Simulation summary

rev-vdW-DF2//r²SCAN+rVV10 gives the etch step (*Si)2(*SiH)SiF + HF(g) → (*Si)(*SiH)SiF2 + *SiH (HF breaking the Si-Si back bond; biaxially strained by +2%) on H-Si(100) surface (2×1, 1 H on each dimer atom) (supercell cross-section 1.23 nm²) (remark: not checked against measurements) a pre-reaction adsorption energy (negative = favorable) of -0.36 eV and a relative energy of the product (separated reactants = 0) of -0.80 eV.
ωB97M-V//r²SCAN+rVV10 gives the etch step (*Si)2(*SiH)GeH + H2O(g) → (*Si)2GeH(OH) + *SiH2 (H2O breaking the Ge-Si dimer bond) on H-terminated Si0.5Ge0.5(100)-(2×1) surface with one H per dimer atom (initial bond lengths at one Ge site: Ge–H 1.54 Å, Ge–Si 2.40, 2.41, 2.44 Å, cell area 1.22 nm²) (remark: not checked against measurements; one random arrangement of the alloy) a pre-reaction adsorption energy, negative for a bound state of -0.27 eV and an energy of reaction, separated reactants to product of -0.05 eV.
HSE06-D3(BJ)//r²SCAN+rVV10 with a CCSD(T) cluster correction predicts that the reaction O-MoCl4* + Si2H6 → O-MoHCl3* + SiH2(SiH3)Cl (ligand swap with a co-reactant; following O-H* + MoCl5 → O-MoCl4* + HCl; the grafted Mo is bonded to one O of the surface) on SiO2(101) surface (α-cristobalite) bearing 4.9 OH/nm² as single silanols (periodic surface cell, 1.63 nm²) (remark: not checked against measurements) has an adsorption energy prior to reaction, negative for binding of -0.39 eV, a reaction energy after desorption of the gaseous product, relative to the separated reactants of -0.05 eV, a reaction energy excluding product desorption (separated reactants to adsorbed products) of -0.74 eV and an E_des (product) of 0.69 eV.